Simulation summary

With r2SCAN meta-GGA, we obtain for monoclinic HfSc2O5 in C2/c (remark: doubtful) an effective mass of electrons of 1.78 m_0.
With r2SCAN meta-GGA, we obtain for monoclinic TaLaPbSrO6 in Cm an effective mass of electrons of 0.92 m_0.
With r²SCAN+rVV10, we obtain for hexagonal SnCdS2 in P6_3mc an effective mass of electrons of 0.34 m_0.
Calculations on trigonal InSi2HS in P3m1 with TASK yield an effective mass of electrons of 0.34 m_0.
Calculations on monoclinic Zn2CdMgTeS3 in Cm with DFT-LDA yield an effective mass of electrons of 0.15 m_0.
Calculations on monoclinic Cd2AuAgCs2Se4 in C2/m with r²SCAN+D3(BJ)-ATM yield an effective mass of electrons of 0.31 m_0.
Calculations on triclinic B2Al2NAs2P in P1 with MS1 yield an effective mass of electrons of 0.28 m_0.
With DFT (PBEsol), we obtain for BiGaO3 in Cm an effective mass of electrons of 0.37 m_0.
Calculations on hexagonal AlGaAg2O4 in P-6m2 with r2SCAN meta-GGA yield an effective mass of electrons of 0.47 m_0.
With r²SCAN+D3(BJ), we obtain for trigonal GaInSTe in P-3m1 (remark: doubtful: the gap is so narrow that the bands may be inverted) an effective mass of electrons of 0.13 m_0.
Calculations on LuIn3GaN5 in R3m with DFT (PBEsol) (remark: doubtful: the gap is so narrow that the bands may be inverted) yield an effective mass of electrons of 0.07 m_0.
Calculations on ZnBiS2Cl in C2/m with DFT (PBEsol) (remark: doubtful) yield an effective mass of electrons of 0.47 m_0.
With WC, we obtain for trigonal IrAgTl2Cl6 in P-3m1 an effective mass of electrons of 1.11 m_0.
Calculations on rhombohedral BiAgSTe in R3m with DFT (PBEsol) (remark: doubtful: the gap is so narrow that the bands may be inverted) yield an effective mass of electrons of 0.22 m_0.
Calculations on SrCaHf3O8 in Cm with r2SCAN meta-GGA yield an effective mass of electrons of 1.10 m_0.
Calculations on orthorhombic CdBeSe2 in Pmn2_1 with r2SCAN meta-GGA yield an effective mass of electrons of 0.18 m_0.
With DFT (PBEsol), we obtain for orthorhombic RbPSSe2 in Immm (remark: doubtful) an effective mass of electrons of 0.58 m_0.
Calculations on monoclinic SnAlAgTe2S2 in C2 with DFT-LDA (remark: doubtful) yield an effective mass of electrons of 0.17 m_0.
With SCAN, we obtain for tetragonal TaBaNO2 in P4mm an effective mass of electrons of 0.52 m_0.
With vdW-DF-cx, we obtain for tetragonal SnBe2SiAs4 in I-4 an effective mass of electrons of 0.29 m_0.
With DFT (PBEsol), we obtain for tetragonal NbScO4 in I4_1/amd an effective mass of electrons of 0.96 m_0.
Calculations on La2YScO6 in R3 with r2SCAN meta-GGA (remark: doubtful) yield an effective mass of electrons of 1.68 m_0.
With EV93, we obtain for monoclinic Tl2CsRbBrCl3 in Pm an effective mass of electrons of 0.55 m_0.
With HSE06 hybrid DFT, we obtain for monoclinic Pb4SSe2Te in C2/m (remark: doubtful) an effective mass of electrons of 0.15 m_0.
With r2SCAN meta-GGA, we obtain for rhombohedral Pb5SSe2Te2 in R-3m (remark: doubtful) an effective mass of electrons of 0.19 m_0.
With DFT-LDA, we obtain for BeZn2S3 in Imm2 (remark: doubtful) an effective mass of electrons of 0.42 m_0.
With SCAN+rVV10, we obtain for trigonal Nb2ScK3O8 in P-3m1 an effective mass of electrons of 1.02 m_0.
Calculations on cubic ZnMgK2F6 in Fm-3m with DFT (PBEsol) yield an effective mass of electrons of 0.51 m_0.
Calculations on orthorhombic NbTaAl2O8 in Imm2 with MN15-L yield an effective mass of electrons of 1.61 m_0.
Calculations on orthorhombic CdCs2SeS in Ima2 with r2SCAN meta-GGA yield an effective mass of electrons of 0.29 m_0.
Calculations on LiAg2SO4F in P-42m with DFT (PBEsol) yield an effective mass of electrons of 0.48 m_0.
Calculations on tetragonal B7NAs6 in I-4m2 with DFT (PBEsol) (remark: doubtful: the gap is so narrow that the bands may be inverted) yield an effective mass of electrons of 0.29 m_0.